CO adsorbed on bare Ni(111) (coverage 1.20 per nm², intact) was studied in vdW-DF2, where its shortest bond length between an C atom of the adsorbate and an Ni atom of the surface equals 2.00 Å.